Gd6As2PSb3 [C2/m, #12] / DFT (PBEsol) / mean distance between the gadolinium site and the 6 closest atoms: 2.982 angstrom